Compound  Space group  Method  Remark  Result
BaCl2F7  P1  r²SCAN  -  energy relative to competing phases 12 meV per atom
AgGeRu2  P1  r²SCAN  -  energy relative to competing phases 72 meV per atom; electronic density of states at the Fermi level N(EF) 0.43 per eV per atom
Ba2GaO3  P21  r²SCAN  -  energy relative to competing phases 75 meV per atom; cohesive energy per atom 5.04 eV per atom
Bi2SiTe5  R-3m  r2SCAN+rVV10  -  energy relative to competing phases 147 meV per atom; cohesive energy per atom 2.88 eV per atom
CdSbAs  I212121  HSE06+D3  with spin-orbit coupling  energy relative to competing phases 31 meV per atom
BiSe5Sr2Y  C2/m  r²SCAN  -  energy relative to competing phases 10 meV per atom; cohesive energy per atom 4.30 eV per atom
AgLa3O5  P21/m  r²SCAN  -  energy relative to competing phases 32 meV per atom
Mn8Si  P21/m  r²SCAN  -  energy relative to competing phases 35 meV per atom; cohesive energy per atom 3.48 eV per atom
BiSb2Se5  C2/m  r2SCAN+rVV10  -  energy relative to competing phases 80 meV per atom; cohesive energy per atom 2.94 eV per atom; electronic density of states at the Fermi level N(EF) 0.33 per eV per atom
Sr3Fe2B4C4AsP  Aea2  r²SCAN  -  energy relative to competing phases 68 meV per atom; electronic density of states at the Fermi level N(EF) 0.05 per eV per atom
CoCr5Ga3  I4mm  r²SCAN  -  energy relative to competing phases 36 meV per atom; electronic density of states at the Fermi level N(EF) 0.35 per eV per atom
AuGaO4Zr  C2/c  r²SCAN  -  energy relative to competing phases 89 meV per atom
MnNi2  Immm  r²SCAN  -  energy relative to competing phases 105 meV per atom; electronic density of states at the Fermi level N(EF) 0.90 per eV per atom
Si3V2Zn  C2  r²SCAN  -  energy relative to competing phases 59 meV per atom; electronic density of states at the Fermi level N(EF) 0.49 per eV per atom
Ir2MgZn5  P4/mmm  r²SCAN  -  energy relative to competing phases 35 meV per atom; electronic density of states at the Fermi level N(EF) 0.32 per eV per atom
AgMoRbS4  I-4  r2SCAN+rVV10  -  energy relative to competing phases 61 meV per atom